Calculated properties

hexagonal La2GaAl2Ge (space group #187), (11-20) surface plane, 8.6 Å thick film | r²SCAN | mean distance to the nearest neighbour: 2.756 Å | distance between the film's outermost nuclei: 6.965 Å | shortest distance between two atoms: 2.465 Å
orthorhombic Ti2ZnAl3 (space group #65), (100) surface plane, 3.8 Å thick film | r²SCAN | mean distance to the nearest neighbour: 2.699 Å | distance between the film's outermost nuclei: 1.991 Å | shortest distance between two atoms: 2.671 Å
CaAl4 (space group I4/mmm), (100) surface, 6.4 Å film | r²SCAN | mean distance to the nearest neighbour: 2.761 Å | distance between the film's outermost nuclei: 4.713 Å | shortest distance between two atoms: 2.579 Å
orthorhombic BaMg2O3 (space group #71), (100) surface plane, 5.3 Å thick film | HSE | mean distance to the nearest neighbour: 2.094 Å | distance between the film's outermost nuclei: 3.750 Å | shortest distance between two atoms: 1.929 Å
tetragonal CrRh3 (space group #139), (100) surface plane, 7.5 Å thick film | GGA-PBEsol | mean distance to the nearest neighbour: 2.541 Å | distance between the film's outermost nuclei: 5.495 Å | shortest distance between two atoms: 2.517 Å
trigonal Sr2MgS3 (space group #164), (10-10) surface plane, 10.5 Å thick film | HSE | mean distance to the nearest neighbour: 2.665 Å | distance between the film's outermost nuclei: 9.404 Å | shortest distance between two atoms: 2.418 Å
tetragonal Tl2CdGeSe4 (space group #121), (001) surface plane, 6.7 Å thick film | r²SCAN | mean distance to the nearest neighbour: 2.626 Å | distance between the film's outermost nuclei: 6.691 Å | shortest distance between two atoms: 2.295 Å
trigonal AlNbCN (space group #156), (11-20) surface plane, 6.4 Å thick film | r²SCAN | mean distance to the nearest neighbour: 1.917 Å | distance between the film's outermost nuclei: 5.034 Å | shortest distance between two atoms: 1.827 Å
tetragonal TiMnAl2 (space group #123), (110) surface plane, 7.8 Å thick film | r²SCAN | mean distance to the nearest neighbour: 2.693 Å | distance between the film's outermost nuclei: 6.092 Å | shortest distance between two atoms: 2.667 Å
SrIr2As2 (space group I4/mmm), (100) surface, 6.1 Å film | r²SCAN | mean distance to the nearest neighbour: 2.594 Å | distance between the film's outermost nuclei: 4.517 Å | shortest distance between two atoms: 2.355 Å
monoclinic Y5S6 (space group #12), (010) surface plane, 17.3 Å thick film | r²SCAN | mean distance to the nearest neighbour: 2.714 Å | distance between the film's outermost nuclei: 15.84 Å | shortest distance between two atoms: 2.637 Å
AuAg8 (space group I4/mmm), (100) surface, 8.6 Å film | r²SCAN | mean distance to the nearest neighbour: 2.826 Å | distance between the film's outermost nuclei: 7.044 Å | shortest distance between two atoms: 2.823 Å
monoclinic Ti2NbPd8 (space group #12), (001) surface plane, 18.0 Å thick film | r²SCAN | mean distance to the nearest neighbour: 2.627 Å | distance between the film's outermost nuclei: 17.23 Å | shortest distance between two atoms: 2.481 Å
hexagonal W2Fe3Si (space group #194), (10-10) surface plane, 4.1 Å thick film | GGA-PBEsol | mean distance to the nearest neighbour: 2.372 Å | distance between the film's outermost nuclei: 2.763 Å | shortest distance between two atoms: 2.298 Å
hexagonal Mn3Fe (space group #194), (10-10) surface plane, 12.7 Å thick film | GGA-PBEsol (remark: doubtful) | mean distance to the nearest neighbour: 2.405 Å | distance between the film's outermost nuclei: 11.25 Å | shortest distance between two atoms: 2.392 Å
SnB2O3F2 (space group P31m), sheet, 1 layer | rVV10 | mean distance to the nearest neighbour: 1.516 Å | height between the outermost atoms: 3.129 Å | lattice constant a: 4.584 Å
monoclinic La4Ir2Rh (space group #12), (110) surface plane, 12.2 Å thick film | r²SCAN | mean distance to the nearest neighbour: 2.775 Å | distance between the film's outermost nuclei: 10.96 Å | shortest distance between two atoms: 2.707 Å
Rh2AgSn2, slab model of the (100) surface, film thickness ~11 Å, plane indexed on the ordered lattice, Ir replacing the outermost Rh atoms | GGA-PBEsol | mean distance to the nearest neighbour: 2.691 Å | height between the outermost atoms: 9.932 Å | distance from a replaced site to the nearest atom of the rest of the film: 2.633 Å
Mo8Ru (space group I4/mmm), (110) surface, 13.2 Å film | r²SCAN | mean distance to the nearest neighbour: 2.652 Å | distance between the film's outermost nuclei: 11.06 Å | shortest distance between two atoms: 2.596 Å
tetragonal MoCo3Ni4 (space group #139), (100) surface plane, 6.9 Å thick film | r²SCAN | mean distance to the nearest neighbour: 2.422 Å | distance between the film's outermost nuclei: 5.632 Å | shortest distance between two atoms: 2.403 Å
orthorhombic ScBiO3 (space group #62), (100) surface plane, 5.8 Å thick film | HSE | mean distance to the nearest neighbour: 2.049 Å | distance between the film's outermost nuclei: 4.735 Å | shortest distance between two atoms: 2.002 Å
Y3PtZn3Si2, slab model of the (10-10) surface, film thickness ~12 Å, plane indexed on the ordered lattice, Lu replacing the outermost Y atoms | GGA-PBEsol | mean distance to the nearest neighbour: 2.659 Å | height between the outermost atoms: 10.46 Å | distance from a replaced site to the nearest atom of the rest of the film: 2.684 Å
monoclinic WAlO4 (space group #12), (110) surface plane, 4.8 Å thick film | HSE | mean distance to the nearest neighbour: 1.823 Å | distance between the film's outermost nuclei: 3.780 Å | shortest distance between two atoms: 1.802 Å
tetragonal Y5Cu4Ga (space group #123), (110) surface plane, 7.3 Å thick film | r²SCAN | mean distance to the nearest neighbour: 2.913 Å | distance between the film's outermost nuclei: 5.060 Å | shortest distance between two atoms: 2.778 Å